Calculated properties

harmonic transition-state theory on r²SCAN+rVV10//rev-vdW-DF2 run on reaction Ni(CH2CHCH2)(Cp)* → Ni(Cp)* + CH2CHCH2* on Si-terminated NiSi2(111) precovered with 2.6 N(CH3)2 per nm², simulation cell of 1.15 nm² in the surface plane (remark: the same calculation in rev-vdW-DF2 missed its lab check on clean surfaces' barriers; may be too fast, as any rise to the separated fragments isn't counted) finished: log₁₀ of the forward rate constant kf (s⁻¹) at 200 °C = 9.1, log₁₀ of the forward rate constant kf (s⁻¹) at 300 °C = 9.9, log₁₀ of the forward rate constant kf (s⁻¹) at 400 °C = 10.5, log10 of the reactive sticking coefficient at 300 °C, neglecting site blocking by the layer = 0.0
PBEsol with a finer k-mesh on r²SCAN+rVV10 geometries run on a shorted capacitor of tetragonal (P4mm) PbZr0.5Ti0.5O3 (001) between Cr(001) electrodes, 17 cation planes thick, ending in PbO, ordered alloy, bcc Cr strained to fit the film, abrupt single-domain model (remark: the same calculation in HSE06 missed its lab check; sensitive to spin; a band edge is near the Fermi level in r2SCAN+rVV10, so carriers may spill into the film; electrons in the film probably pin an interface's barrier) finished: Schottky barrier for electrons ΦBn (P away from the contact) = 0.18 eV, electron injection barrier at the electrode to which the polarization points = 0.25 eV, Φp (P pointing away from the interface) = 2.22 eV, hole barrier height for polarization directed toward the interface = 2.14 eV
PBEsol run on 3-atom Pt cluster on the hydroxylated m-HfO2 (-111) surface, with terminal and bridging OH coverages of 2.3 and 2.3 nm⁻², lowest-energy isomer identified, without surface reaction (remark: the same calculation in r2SCAN+rVV10 missed its lab check; the program warned about an electronic state) finished: Eb/n relative to isolated gas-phase atoms (positive = bound) = 4.29 eV
HSE06 run on hafnon (HfSiO4), Al–vacancy complex (Al(Si)–V(O)), charge 0, spin 1/2, about Cs symmetry, nucleus: O with 1 Al at 1.72 Å and 2 Hf at 2.04 to 2.20 Å, 1.72 Å from the atom with the most spin, mean of 2 alike finished: principal component of A(¹⁷O) with the smallest absolute value = -10.6 MHz, principal component of A(¹⁷O) with the second-largest magnitude = -10.8 MHz, ¹⁷O A-tensor eigenvalue of largest magnitude = -22.0 MHz, core contribution to the ¹⁷O Fermi contact term = 2.76 MHz
HSE06-D3//r²SCAN+rVV10 run on HNMe2 adsorbed on hydroxylated α-Al2O3(1-102), with 4.1 terminal OH and 4.1 bridging OH per nm², coverage 0.82 per nm², intact (remark: not checked against measurements) finished: adsorption energy E_ads (negative = exothermic) = -1.62 eV
HSE06-D3(BJ)//r²SCAN+rVV10 run on SiC (4H polytype, (000-1) surface, each top C singly H-terminated), etch step (*Si)3CH + HF(g) → (*Si)3CF + H2(g) (HF replacing H), periodic slab with a lateral area of 0.98 nm² (remark: on the hexagonally stacked one of this polytype's two terraces) finished: calculated thin-slab energy gap before the reaction step, taking surface states into account = 3.52 eV, energy of the highest occupied state of the initial slab, referenced to vacuum = -4.48 eV, slab LUMO energy vs. vacuum before the reaction step = -0.96 eV, calculated E_gap (thin slab, incl. surface states, TS) = 1.62 eV, calculated Eg (thin slab with surface states, after the step, any gaseous product desorbed) = 3.46 eV, vacuum-aligned highest occupied level of the product slab, free of gaseous products = -4.90 eV
DD-r²SCAN + one-dimensional multiphonon theory with HSE06 coupling run on ZnGaInO4 (P2/m), vacancy–H complex (V(In)–H(i)), ordered cation arrangement, at the In site with 6 O nearest neighbours, mean distance 2.19 Å, net magnetization 1 μB in charge state +1 and 0 μB in charge state 0 (remark: one charge is never the lowest (negative U); from an extrapolated curve; near or past the s-wave limit, so it only shows fast capture; such values missed their lab check badly, and real capture can be far faster) finished: direct MPE hole capture cross section at room temperature (initial charge 0) = 1e-14 cm²
DD-r²SCAN run on zinc-blende ZnS (F-43m), Zn-site Sn, global-minimum configuration found for each charge state (remark: not checked against measurements) finished: isotropic elastic dipole in charge state +1 with the Fermi level at the VBM (positive for lattice expansion) = 9.4 eV
RPBE ΔSCF on r²SCAN+rVV10 geometries run on clean C54-TiSi2(001), C atom (in C2H6ClSi; bonded to 3 H and Si; one of 2 alike) of reacted SiMe2Cl2 (split into C2H6ClSi (on Si and Ti) and Cl (on Ti)), surface coverage 0.64 nm⁻² (remark: not checked against measurements; the thin slab distorts; the surface is metastable, as it has a lower form; other products may be lower) finished: core-level C 1s binding-energy shift (relative to C bonded to 3 H and Si in gaseous SiMe2Cl2, after adding the adsorbate-free surface's work function) = -2.17 eV
r²SCAN+rVV10 run on β-Si3N4 (10-10) facet taken from the bare state to a loading of 3.0 adsorbed HBr per nm², lateral cell area of 1.32 nm² (remark: a rebuilt layer, which a real surface needn't reach) finished: ⟨q_Bader⟩ before modification, surface Si sites taking up 1 added Br = 3.12 e, mean Bader charge of surface Si bonded to 1 added Br, after modification = 3.12 e, mean Si–N back-bond length before modification, for back bonds that stay intact, surface Si bonded to 1 of the added Br = 1.666 angstrom, mean d(Si–N) of intact back bonds, post-modification, surface Si with 1 added Br = 1.724 angstrom
PBEsol ΔSCF on r²SCAN+rVV10 geometries run on AlN(10-10) with coadsorbed OH and H, one on each first-layer Al and N atom, respectively, Cl atom (bonded to Si; accepting an H bond from N; one of 2 alike) of intact adsorbed SiH2Cl2, surface coverage 1.08 nm⁻² (remark: its lab check passed, but had no case like this; the surface is metastable, as it has a lower form) finished: Cl 2p3/2 BE (vs. E_vac of the adsorbate-free surface, one-point calibration to experiment) = 203.16 eV
HISS run on diamond cubic Si (Fd-3m), C on Si's site next to Pt on Si's site, net spin 0 μB at charge 0 and 1 μB at charge -1 (remark: such barriers missed their lab check, and real ones can be far lower) finished: nonradiative electron capture barrier in the Marcus approximation, charge state 0 before capture = 0.07 eV, ΔEb for h⁺ capture (Marcus), initial charge state -1 = 2.00 eV
r²SCAN on HSE06 geometries run on cubic diamond (C), substitutional Ir, q = 0, S = 1/2, approximately C_3v symmetry finished: net unpaired spin on all carbon atoms combined = 0.72 electrons, net unpaired spin on all iridium atoms combined = 0.28 electrons
HSE06 on r²SCAN geometries run on a-GaZnO (Ga:Zn = 2:1), Zn atom (with a share of the trapped electrons; neighbours O at 1.99 and 2.04 Å; nearest metal Zn at 2.38 Å; 2.75 Å from the defect) at interstitial H (charge -1; as a hydroxyl; nearest metals Ga at 2.4 Å, Zn at 2.6 Å, Zn at 2.7 Å, Zn at 3.1 Å and Ga at 3.2 Å) (remark: such values missed their lab check; a learned potential made the glass; metals trap two of the electrons) finished: zinc-67 quadrupolar coupling C_Q = 38.2 MHz, ηQ = 0.41
rev-vdW-DF2//r²SCAN+rVV10 run on Pt(MeCp)Me3 adsorbed on fluorinated anatase TiO2(101), with 5.2 terminal F and 5.2 bridging F per nm², non-dissociative adsorption, θ = 0.86 nm⁻² (remark: not checked against measurements; the gap nearly closes, so it's sensitive to the cell and method) finished: adsorption energy E_ads (negative = exothermic) = -0.76 eV
PW6B95-D3(BJ)//ωB97X-D3(BJ) run on product complex of the gas-phase ligand exchange PtH2(MeCp)(CH3) + AlH3 → PtH3(MeCp) + AlH2(CH3), total electron spin 0 (remark: not checked against measurements) finished: enthalpy at 298 K with respect to the infinitely separated reactants = -124.1 kJ/mol